Computed values

crystal; space group; case; theory; electron affinity [eV]; expt.
tetragonal Ba4PBiO; No. 107; (100) facet, 10.2 Å thick; r²SCAN; 1.41; -
trigonal CoLiRb2Cl6; No. 164; (11-20) facet, 13.7 Å thick; PBEsol; 4.87; -
orthorhombic ordered Ga0.2Al0.8As0.2Sb0.8; No. 44; (100) facet, 4.3 Å thick; r²SCAN; 3.66; -
Li4SrAs2; R-3m; (11-20) surface, 8.7 Å film; r²SCAN; 2.35; -
monoclinic In2Sc3Te6; No. 12; (110) facet, 11.9 Å thick; PBEsol; 4.67; -
BaSrPt; F-43m; (110) surface, 10.5 Å film; r2SCAN+SOC; 2.25; -
CuBiS2; Fdd2; (100) surface, 9.5 Å film; vdW-DF3-opt1; 3.92; -
rutile SnO2; P42/mnm; (101) surface, 10.7 Å film; PBEsol; 6.53; SnO2 (P42/mnm): electron affinity = 4.8 eV